Within PBE0-D3(BJ)//ωB97X-D3(BJ), the gas-phase dissociation SiH2(OiPr) → SiH2 + OiPr (remark: not checked against measurements) is found to have a D_0 of 3.81 eV.
Within ωB97M-V//ωB97X-D3(BJ), the gas-phase dissociation TiCl3(OPh) → TiCl3 + OPh (remark: not checked against measurements) is found to have a D_0 of 3.04 eV.
Within ωB97M-V//ωB97X-D3(BJ), the gas-phase dissociation AlCl(PH3) → AlCl + PH3 (remark: not checked against measurements) is found to have a D_0 of 0.09 eV.
Within r²SCAN-D4//ωB97X-D3(BJ), the gas-phase dissociation ScOF → ScO + F (remark: not checked against measurements) is found to have a D_0 of 6.11 eV.
the splitting of a free GeF3Br molecule into neutral GeF2Br and F fragments was studied in B2GP-PLYP-D3(BJ)//ωB97X-D3(BJ) (remark: not checked against measurements), where its D_0 equals 5.17 eV.
the gas-phase dissociation GeCp(OH) → Ge(OH) + Cp was studied in PBE0-D3(BJ)//ωB97X-D3(BJ) (remark: not checked against measurements), where its D_0 equals 2.82 eV.
Within PBE0-D3(BJ)//ωB97X-D3(BJ), the reaction W(CO)4(N2)(g) → W(CO)3(N2)(g) + CO(g) (remark: not checked against measurements) is found to have a D_0 of 2.00 eV.
Within PBE0-D3(BJ)//ωB97X-D3(BJ), the gas-phase dissociation IrCp(CO)(NH3) → IrCp(NH3) + CO (remark: not checked against measurements) is found to have a D_0 of 3.05 eV.
Within B2GP-PLYP-D3(BJ)//ωB97X-D3(BJ), the splitting of a free CFClBrI molecule into neutral CFClI and Br fragments (remark: not checked against measurements) is found to have a D_0 of 2.43 eV.
Within PBE0-D3(BJ)//ωB97X-D3(BJ), the gas-phase dissociation RuO2Br2 → RuO2Br + Br (remark: not checked against measurements) is found to have a D_0 of 1.96 eV.
the gas-phase dissociation Ga(MeCp)Me → Ga(MeCp) + CH3 was studied in PBE0-D3(BJ)//ωB97X-D3(BJ) (remark: not checked against measurements), where its D_0 equals 0.35 eV.
Within ωB97M-V//ωB97X-D3(BJ), the gas-phase dissociation Sn(nBu)Cl2 → SnCl2 + nBu (remark: not checked against measurements) is found to have a D_0 of 0.91 eV.